DFT results

Formula; Symmetry; Theory; Magnetic moment [μB per atom]
Ta7Si; #194; r2SCAN; 0.00
MnV3O6; #1; r²SCAN+U; 0.00
ScAlNb2Te6; #2; r²SCAN+rVV10; 0.00
La2Zn3P4; #194; r²SCAN+rVV10; 0.00
LaFeSiH; #129; PBEsol; 0.00
Li2Mn2GeO5; #44; r2SCAN; 0.00
CsAuBr3; #140; r²SCAN+rVV10; 0.00
Sn2RuSe6; P21/m; r²SCAN+rVV10; 0.00